Simulation summary

Q: What does EAM (force field) give for the (11-20) face of Cu4NiCo in P3m1 (5.0 Å thick film)?
A: The specific surface energy is 1.86 J/m².

Q: What does r2SCAN give for the (100) surface of Co3Ag2Cu2 in I4mm (6.6 Å film) (remark: doubtful: it includes the strain energy of another functional's geometry)?
A: The specific surface energy is 1.63 J/m².

Q: What does LDA give for RuLi2Na2O4 in C2/m (remark: not the ground state)?
A: The maximum spin magnetic moment on a single atom is 1.366 Bohr magnetons.

Q: What does PBEsol give for the (11-20) surface of Ta2Nb2CN in P3m1 (4.7 Å film)?
A: The electron work function is 3.59 eV.

Q: What does SOGGA give for Na in Im-3m (remark: doubtful)?
A: The DOS near E_F (about ±0.4 eV) is 0.537 states/eV per atom.

Q: What does HISS give for an Ag_{Mg} center (site 2 of 5) in Mg15Sb in P-6m2 (1/45 substitution)?
A: The DOS near E_F (about ±0.4 eV) is 0.312 states/eV per atom.

Task: estimate the rVV10 result for a Mg_{Ta} center (site 3 of 3) in 4H(a)-TaSe2 (1/16 substitution).
Answer: DOS near E_F (about ±0.4 eV) 0.653 states/eV per atom

Task: estimate the r2SCAN result for the (101) face of Mn5V4Nb in P4/mmm (11.3 Å thick film).
Answer: electron work function 3.94 eV

Q: What does optPBE-vdW give for an atomically thin sheet of GeSeTe in P2_1/m (1L nanosheet)?
A: The CBM depth below vacuum is 4.47 eV.

Task: estimate the r2SCAN result for the (110) face of Hf5CN4 in I4/mmm (9.0 Å thick film).
Answer: specific surface energy 1.66 J/m²

Task: estimate the HSE06 result for the (001) face of Al6Ag5 in C2/m (13.3 Å thick film).
Answer: calculated band gap 0.00 eV

Task: estimate the PBEsol result for the (001) face of ZrHg3Se2Br6 in P2_1/c (20.3 Å thick film).
Answer: specific surface energy 0.25 J/m²

Q: What does TASK give for a Te_{Se} center in VAgK2Se4 in Fddd (1/16 substitution)?
A: The calculated max. energy gap near E_F is 1.476 eV and the calculated highest occupied to lowest unoccupied eigenvalue gap is 1.476 eV.

Task: estimate the PBEsol result for the (100) face of VZr2Hf2N5 in C2/m (13.7 Å thick film).
Answer: specific surface energy 2.96 J/m²

Q: What does SG4 give for NbRu2Al in Fm-3m?
A: The DOS near E_F (about ±0.4 eV) is 0.120 states/eV per atom.

Task: estimate the MS-B86bl result for Sb6S4Te5 in C2/m (remark: doubtful: it includes the strain energy of another functional's geometry).
Answer: E_form -0.08 eV atom⁻¹

Q: What does r2SCAN give for a thin film exposing the (010) face of Ga2Nb3Ti (approximately 13 Å thick, indexed in the ordered unit cell, with Al on the outermost Ga sites)?
A: The DOS near E_F (about ±0.2 eV) is 0.922 states/eV per atom.

Q: What does HSE06 give for the (11-20) face of AlGa3P2Sb2 in R3m (8.2 Å thick film)?
A: The ionization energy is 5.35 eV.

Task: estimate the PBEsol result for the (0001) face of HgNa2K2As2 in R-3m (9.4 Å thick film).
Answer: specific surface energy 0.12 J/m²

Task: estimate the r2SCAN+D3(BJ) result for BiSb3As4Se4 in Cm.
Answer: V/N 26.8 Å^3/atom

Q: What does HSE06 give for MgLa3Al2 in P4/mmm (remark: doubtful: it includes the strain energy of another functional's geometry)?
A: The E_form is -0.35 eV atom⁻¹.

Q: What does MACE-MPA-0 (machine-learned potential) give for In5P2As2Sb in Cm?
A: The polycrystalline shear modulus in the Voigt-Reuss-Hill approximation is 21.73 GPa, the Young's modulus (Voigt–Reuss–Hill average) is 57.52 GPa, the VRH Poisson's ratio is 0.323, the empirically estimated Vickers hardness is 3.282 GPa, the polycrystalline longitudinal sound velocity is 4.030 km s⁻¹ and the polycrystalline transverse sound velocity is 2.059 km s⁻¹.

Q: What does MACE-MPA-0 (machine-learned potential) give for PbSbO2I in P2_1/m (remark: without LO-TO splitting)?
A: The highest optical phonon frequency at Γ is 538 cm⁻¹.

Q: What does HSE06 give for a thin film exposing the (10-11) face of In4Rh2Ir (approximately 8 Å thick, indexed in the ordered unit cell, with Ga on the outermost In sites)?
A: The calculated band gap is 0.00 eV.